Calculated properties

RbK4CuO2S (#123) by DFT (PBEsol) => computed energy band gap 1.20 eV
Hf3VAl2C2 (P3m1) by TPSS (remark: doubtful: the average over energy may be far from the value at the Fermi level itself, and can even change the other way) => near-Fermi-level density of states (DOS, window half-width ≈ 0.2 eV) 0.459 states/eV per atom
ScZrGa4 (F-43m) by DFT (PBEsol) => lowest zone-center optical phonon frequency (negative if imaginary) 69.64 cm⁻¹, λep 0.137, electron mean free path at room temperature 10.38 nm
MoNi5 (#65), at 8 GPa by DFT (r2SCAN) => average volume per atom 10.9 Å³/atom
In2AlP3 (#164), -1% biaxial strain in the (0001) plane by DFT-LDA => near-Fermi-level density of states (DOS, window half-width ≈ 0.2 eV) 0.499 states/eV per atom
InGa2Al2As5 (Imm2) by DFT (PBEsol) (remark: without LO-TO splitting) => highest optical phonon frequency at Γ 374 cm⁻¹
Zr4GeC2P (#187) by DFT (PBEsol) => lowest zone-center optical phonon frequency (negative if imaginary) 95.87 cm⁻¹, phonon contribution to the basal-plane electrical resistivity at room temperature 24.19 uOhm cm, ρc (phonon-limited, 300 K) 77.21 uOhm cm, λep 0.321, electron mean free path at room temperature 6.838 nm
Rb4OCl2 (#139) by hybrid DFT (HSE06) => computed minimum direct band gap 1.648 eV
Pt2Cu5Ni (I4/mmm), +1% biaxial strain in the (100) plane by BEEF-vdW => average volume per atom 13.2 Å³/atom
TaNbB4 (Pmmm), 1 + 1 superlattice by DFT (PBEsol) => enthalpy of formation -0.76 eV per atom
Ge3N4 (germanium nitride) (#159) by PET-OMAD-S (machine-learned potential) => average volume per atom 12.4 Å³/atom
CuPSe (#31) by HSEsol => average volume per atom 17.2 Å³/atom
FeIr2Rh (#119), at 6 GPa by DFT-LDA => near-Fermi-level density of states (DOS, window half-width ≈ 0.2 eV) 1.178 states/eV per atom, average vF 4.318 10⁵ m/s, degree of spin polarisation around EF -2.42 %, maximum atom-resolved spin moment 1.033 μB
MgHg3S4 (P3m1), +2.25% shear strain between [1-100] and [0001] by hybrid DFT (HSE06) => lowest zone-center optical phonon frequency (negative if imaginary) 24.34 cm⁻¹
NaSrSb (#216), on the lattice of NaSrAs by DFT (PBEsol) => lowest zone-center optical phonon frequency (negative if imaginary) 163.9 cm⁻¹
SrCa2NAs (#123) by GAM (remark: without LO-TO splitting) => highest optical phonon frequency at Γ 306 cm⁻¹
Mg2CdZnSe4 (#8) by DFT (r2SCAN) => CBM effective mass 0.17 m0
Pt3Au2 (#166) by BLYP => near-Fermi-level density of states (DOS, window half-width ≈ 0.2 eV) 0.985 states/eV per atom
TiSiC2 (#160), +1% biaxial strain in the (0001) plane by DFT (PBEsol) => average volume per atom 11.7 Å³/atom
Ga7AlSe8 (P3m1) by rVV10 (remark: without LO-TO splitting) => highest optical phonon frequency at Γ 391 cm⁻¹
SrGa4S7 (C2/c) by hybrid DFT (HSE06) => average volume per atom 24.8 Å³/atom
ZnTl2 (#140) by DFT (r2SCAN) (remark: doubtful: it relaxed to a cell whose proportions differ from the given one's by over 8%; without LO-TO splitting) => highest optical phonon frequency at Γ 206 cm⁻¹
TiTa3N4 (#187) by r²SCAN-L => enthalpy of formation -1.20 eV per atom
NaRhS2 (#164) by DFT (PBEsol) (remark: without LO-TO splitting) => highest optical phonon frequency at Γ 327 cm⁻¹